* homogeneous gas-phase protolytic reaction between GeCl<sub>2</sub>I<sub>2</sub> and HI producing GeClI<sub>3</sub> and HCl: transition-state theory with Eckart tunneling on PBE0-D3(BJ)//ωB97X-D3(BJ) (remark: the same calculation in ωB97M-V missed its lab check on rates) log10 of the rate constant in cm³ molecule⁻¹ s⁻¹ (100 °C, high-pressure limit) -30.0, log10 of the rate constant in cm³ molecule⁻¹ s⁻¹ (200 °C, high-pressure limit) -26.5, log10 of the rate constant in cm³ molecule⁻¹ s⁻¹ (300 °C, high-pressure limit) -24.3, log10 of the rate constant in cm³ molecule⁻¹ s⁻¹ (400 °C, high-pressure limit) -22.7
* clean (010) face of orthorhombic NiSi (Pnma, shortest axis b), surface Ni atom (bonded to 5 Si, and to I of the adsorbate; 0.3 Å above the adsorbate-free surface's top heavy atom) beside intact adsorbed HI, θ = 0.89 nm⁻²: r²SCAN ΔSCF on r²SCAN+rVV10 geometries (remark: its lab check passed, but had no case like this; the thin slab distorts; the surface is metastable, as it has a lower form; at best metastable, as a reacted form is lower) core-level Ni 2p3/2 binding-energy shift (relative to the substrate's own line) -0.99 eV, initial-state part of the Ni 2p3/2 shift (relative to the substrate's own line) -0.92 eV, final-state (screening) part of the Ni 2p3/2 shift (relative to the substrate's own line) -0.07 eV
* aqueous cleavage of the Ge-O bond in Ge(GeH<sub>3</sub>)(OH)<sub>2</sub>-OGeH<sub>3</sub> (cluster model of germanium's native oxide) by HF, with 3 extra explicit water molecules and 1 M etchant, via an associative route: PBE0-D3(BJ)/SMD//B3LYP-D4 (remark: this method missed its lab check) Gibbs energy of the product complex relative to the separated reactants (25 °C) 12.5 kJ/mol
* V_O defect in the interface region of Al<sub>2</sub>SiO<sub>5</sub> on GaN(0001), 3.0 Å into the amorphous Al2SiO5 from interface 1, the Ga face, (0001), of GaN against Al2SiO5, total charge 0, reaction: the O vacancy + H2 → 2 H on its cations: HSE06 (remark: one path at one site in one model; may include a change elsewhere in the stack; not checked against measurements) forward barrier 0.79 eV, reverse barrier 1.34 eV, reaction energy (final less initial state) -0.55 eV
* AlH2(acac) adsorbed on Al/Cu-terminated η2-CuAl(001) (axes b < c < a), acac: acetylacetonate: detailed balance with unit sticking on RPBE//rev-vdW-DF2 (remark: the same calculation in rev-vdW-DF2 missed its lab check on binding energies) log10 of the desorption rate constant in s⁻¹ (200 °C) 8.6, log10 of the desorption rate constant in s⁻¹ (300 °C) 10.6, log10 of the desorption rate constant in s⁻¹ (400 °C) 12.0
* amorphous Ru<sub>72</sub>Al<sub>18</sub>C<sub>10</sub> (a-Ru<sub>72</sub>Al<sub>18</sub>C<sub>10</sub>), formed by rapid cooling of the melt: PBEsol (remark: some light atoms bonded to each other; a learned potential made the glass) density of states at the Fermi level 0.85 states/(eV atom)
* Si(100)-(2×1), with one H on each dimer atom, Cl atom (bonded to Nb; Cl-Nb 2.26 Å) of intact adsorbed NbCl5, coverage 0.85 per nm²: r²SCAN ΔSCF on r²SCAN+rVV10 geometries (remark: not checked against measurements) initial-state part of the Cl 2p3/2 shift (relative to Cl bonded to Nb in gaseous NbCl5, a mean over 5 such atoms) -0.02 eV
* BAs (F-43m) with Mg on 3.12% of the B sites (1.1×10²¹ cm⁻³), periodic array of neutral dopants, at the undoped r2SCAN lattice, no spin-orbit coupling: r2SCAN (remark: not checked against measurements) Fermi level below the valence band edge (undoped host with as many holes in rigid bands) 0.391 eV, density of states at the Fermi level (undoped host with as many holes in rigid bands) 4.7e+21 per eV per cm³
* polar orthorhombic (Pca21) Hf0.5Zr0.5O2 with Mg on 6.25% of the cation sites and W on 6.25% of the cation sites, stress-free, one quasi-random Hf14Zr14Mg2W2O64 cell: r²SCAN+rVV10 mean Born effective charge of Mg 2.36 e, mean Born effective charge of Hf 5.26 e, mean Born effective charge of Zr 5.34 e, mean Born effective charge of W 6.63 e, mean Born effective charge of O -2.60 e
* amorphous ternary oxide containing gallium and zinc in a mole ratio of 2 to 1, Zn atom (bonded to 4 O; 2.59 Å from the defect) at interstitial H (charge -1; as a hydroxyl; nearest metals Ga at 2.4 Å, Zn at 2.5 Å, Zn at 2.6 Å, Zn at 2.6 Å and Ga at 2.7 Å): r2SCAN (remark: not checked against measurements; a learned potential made the glass; metals trap two of the electrons; includes a lasting rearrangement of the glass; without the cell's charged background, about 0.2 eV higher per unit of positive charge; with the core hole its sign may differ) initial-state Zn 1s binding-energy shift (relative to its element's mean in the defect-free film) -0.27 eV, initial-state Zn 1s binding-energy shift (relative to the same atom without the defect) -0.05 eV
* non-crystalline In–Ga–Zn oxide with [In]:[Ga]:[Zn] = 1:1:4, In atom (with a share of the trapped electrons; neighbours O at 2.16, 2.20, 2.29, 2.40 and 2.55 Å; nearest metal Zn at 2.65 Å; 5.23 Å from the defect) at interstitial H (charge -1; as a hydroxyl; nearest metals Ga at 2.4 Å, Ga at 2.6 Å, Ga at 2.6 Å, Zn at 2.7 Å and Zn at 2.8 Å): r²SCAN ΔSCF (remark: not checked against measurements; a learned potential made the glass; it may ionize in a larger cell; metals trap two of the electrons, and in HSE06 such forms are almost never as stable as charge +1; includes a lasting rearrangement of the glass; without the cell's charged background, about 0.2 eV higher per unit of positive charge) core-level In 3d binding-energy shift (relative to its element's mean in the defect-free film) -0.74 eV
* Hf<sub>0.5</sub>Zr<sub>0.5</sub>O<sub>2</sub>:(Y,Ta) in the polar Pca2₁ phase, on 6.25% and 6.25% of cation sites respectively, (001) film, 0% biaxial strain, Hf<sub>14</sub>Zr<sub>14</sub>Y<sub>2</sub>Ta<sub>2</sub>O<sub>64</sub> SQS cell, homogeneous polarization switching via the tetragonal phase: PBEsol (remark: the same calculation in r2SCAN+rVV10 missed its lab check; real films switch at far lower fields) intrinsic coercive field from the path's steepest slope (forward) 13.7 MV/cm, intrinsic coercive field from the path's steepest slope (backward) 11.7 MV/cm
* vacant O site near the boundary between non-crystalline La<sub>2</sub>O<sub>3</sub> and non-crystalline SiO<sub>2</sub>, 4.9 Å from interface 1 in a-La<sub>2</sub>O<sub>3</sub>, coordinated by 4 La: r2SCAN (remark: one site in one model; includes a wider rearrangement of the stack; not converged with the cell's size; a lower structure may be missing; the same calculation in HSE06 missed its lab check) effective correlation energy U (charge +1) 0.21 eV
* α-quartz SiO2 (P3221), vacancy of Si next to interstitial H, net spin 1 μB at charge -2 and 0 μB at charge -3, in a metastable form at charge -3: r2SCAN (remark: one charge is never the lowest (negative U); an unsure charge correction; such values missed their lab check) relaxation energy (charge -2, from the geometry of charge -3) 0.98 eV, relaxation energy (charge -3, from the geometry of charge -2) 2.54 eV
* hafnium zirconate (#7), lanthanum on the hafnium site, total magnetization (μB): 2 for q = +1, 1 for q = 0: r2SCAN (remark: the same atoms are lower as another defect; the host also self-traps holes; from an extrapolated curve; such barriers missed their lab check, and real ones can be far lower) classical capture barrier from the configuration-coordinate curves (hole capture at charge 0) 0.17 eV, Marcus capture barrier (hole capture at charge 0) 0.18 eV
* BN (F-43m), Nb on B's site: r²SCAN with HSE06 band edges highest stable charge 2 e, lowest stable charge 0.00 e
* sapphire (aluminum(III) oxide), carbon–magnesium defect pair (C<sub>Al</sub>–Mg<sub>Al</sub>), C1 geometry, q = -1: HSE06 at r²SCAN's lattice mean distance from C to 3 O neighbours (for the defect's C) 1.391 Å
* clean (111) surface of palladium, etch step HCl(g) → Cl (on 3 Pd) + H (on 3 Pd) (HCl breaking its H-Cl bond), A = 1.05 nm² per surface cell: rev-vdW-DF2//r²SCAN+rVV10 (remark: not checked against measurements; its electronic state is in doubt) adsorption energy before reaction (negative if bound) -0.37 eV, reaction energy (from the separated reactants to the product) -1.33 eV
* interstitial H near the interfaces of the Si(110)/SiO<sub>2</sub>/HfO<sub>2</sub> stack, 1.2 Å into the Si from interface 1, the upper (110) face of Si against SiO2, bonded to 1 O at charge +1, bonded to 1 Si at charge -1: HISS (remark: one site in one model; its depth differs with its charge; the same calculation in HSE06 missed its lab check) transition level above valence band of Si (+1/-1) 1.24 eV
* (0001) surface of β-Si<sub>3</sub>N<sub>4</sub> terminated by NH<sub>2</sub> (6.0 nm⁻²) and NH (6.0 nm⁻²), etch step (*N)2(*NH)SiH + HF(g) + H2O(g) → (*N)2(*NH)SiF + H2(g) + H2O(g) (HF replacing H, with H2O as the proton's relay), 1.50 nm² slab model: HSE06-D3(BJ)//r²SCAN+rVV10 with a ωB97M-V cluster correction (remark: r2SCAN+rVV10 missed its lab check on barriers; a higher saddle may lie on the way) activation barrier (from the adsorbed state) 2.29 eV
* decomposition of adsorbed SiH<sub>2</sub>Br to adsorbed SiH<sub>2</sub> and adsorbed Br on silicon-terminated HfSi(210) (indexed with b < c < a): RPBE//rev-vdW-DF2 (remark: not checked against measurements) reaction energy (each species adsorbed separately) -0.41 eV
* α-phase Ga<sub>2</sub>O<sub>3</sub> (space group R-3c) with 2.08% of the O atoms replaced by Cl (1.3×10²¹ cm⁻³), without spin-orbit coupling, periodic arrangement of neutral dopant atoms, undoped bulk r2SCAN cell dimensions: r2SCAN (remark: the same calculation in HSE06 missed its lab check) Fermi level above the valence band edge 4.814 eV, optical effective mass of the electrons 0.441 m_e, unscreened plasma energy 2.01 eV
* P3̅m1 HfS<sub>2</sub> with N at 6.2×10²⁰ cm⁻³ on 2.08% of S sites, bulk layered compound, periodic impurities in the neutral charge state, lattice vectors from r2SCAN+rVV10 before doping, SOC off: HSE06 on r²SCAN+rVV10 geometries (remark: this method missed its lab check) optical effective mass (undoped host with as many holes in rigid bands) 0.806 m_e, unscreened plasma energy (undoped host with as many holes in rigid bands) 1.03 eV
* Ge:Be (Fd-3m, [Be] = 6.8×10²⁰ cm⁻³, 1.56% of Ge sites), periodic dopants in the neutral charge state, undoped r2SCAN lattice vectors, spin-orbit effects omitted, bottom of the conduction band taken at L: TASK on r²SCAN geometries (remark: the same calculation in HSE06 missed its lab check; the band edge that is followed isn't the host's outermost in this method) theoretical change in the band gap (undoped host with as many holes in jellium) 0.017 eV